HISS gives a neutral missing tungsten atom (next to 2 S and 4 Se) in monoclinic Nb$_2$W$_2$S$_3$Se$_5$ (space group #6) (24-atom cell) a DOS within ~0.4 eV of E$_F$ of 0.103 states/eV per atom.

r²SCAN predicts that Br substituting for Cl (6-fold site) in Cs2InCl5 (space group P4/mmm) (1 in 20) has an a-axis length of 7.470 Å, a cell length c of 5.252 Å, an average bond length at the dopant site (2 nearest neighbors) of 2.726 Å and a per-atom volume change ΔV/V$_0$ of 1.410 %.

PBEsol gives a neutral missing lanthanum atom in rhombohedral LaOH (space group #166) (24-atom cell, from the pure elements) a formation enthalpy of 10.2 eV.

PBEsol predicts that the (10-11) surface of SrMg2H6 (space group P-31m) (10.0 Å film) has an electron affinity of 2.4 eV.

TM predicts that an atomically thin sheet of orthorhombic VOBr$_2$ (vanadium oxydibromide) (space group #71) (2 layers) has a net spin moment of 0.2 μB per atom.

r2SCAN+SOC gives a tetragonal Y$_4$AsTe$_3$(100) slab (space group #139) (6.0 Å film) a work function Φ of 3.2 eV.

PET-OMAD-S (machine-learned potential) predicts that orthorhombic AgTaSe$_3$ (space group #63) has a volume per atom of 21 Å^3/atom.

r2SCAN+rVV10 gives trigonal Mo$_2$V$_2$STe$_7$ (space group #156) a DOS within ~0.4 eV of E$_F$ of 0.344 states/eV per atom, a near-E$_F$ spin polarization of 26.40 % and a highest spin magnetic moment among all atomic sites of 1.359 Bohr magnetons.